Simulation summary

Compound	Symmetry	Functional	Energy width ΔE of the hyperbolic window [eV]	Average interband ε₂ between 800 and 2500 nm
Sc4Mg3Ag	P4/mmm	r²SCAN	0.00	23